DFT results

Q: What does r2SCAN give for U<sub>2</sub>Co<sub>2</sub>In (space group No. 127)?
A: The incompressibility is 90 GPa.

Task: estimate the r2SCAN result for La<sub>2</sub>PtAg (space group No. 123).
Answer: imaginary part of the interband dielectric function at 3 eV 8.0 and imaginary part of the interband dielectric function at 5 eV 9.8

Q: What does r2SCAN give for RhPt<sub>2</sub>Bi<sub>4</sub> (space group No. 12)?
A: The orbital-resolved DOS at E<sub>F</sub> for Rh 4d (eV⁻¹ per Rh atom) is 0.61, the orbital-resolved DOS at E<sub>F</sub> for Pt 5d (eV⁻¹ per Pt atom) is 0.26, the orbital-resolved DOS at E<sub>F</sub> for Bi 6s (eV⁻¹ per Bi atom) is 0.039 and the orbital-resolved DOS at E<sub>F</sub> for Bi 6p (eV⁻¹ per Bi atom) is 0.40.

Task: estimate the r2SCAN result for Sr<sub>6</sub>Ag<sub>2</sub>Ga (space group No. 69).
Answer: incompressibility 21 GPa